Ge₁₀Sn₃SiC₂ (space group Cm)
functional: GFN1-xTB (tight binding)
remark: doubtful: it includes the strain energy of another functional's geometry
energy relative to the composition-weighted average of Ge₅Si₂C and Ge₅Sn₂C in their Cmm2 forms: -9.576 meV/atom